At the HSE06 ΔSCF on r2SCAN+rVV10 geometries level, a surface Hf atom (bonded to 4 F and 4 O; 2.2 Å below the adsorbate-free surface's top heavy atom) beside intact adsorbed HCOOH on fluorinated monoclinic HfO2(-111), with 18.3 F per nm² (coverage 0.76 per nm²) (remark: its lab check passed, but had no case like this; the surface is metastable, as it has a lower form; its calibration, in a metal, may not carry over; a bond of the surface opens; less sure for a transition metal in a compound) shows an E_B(Hf 4f7/2) (adsorbate-free surface E_vac = 0, calibrated to one experimental line) of 24.88 eV.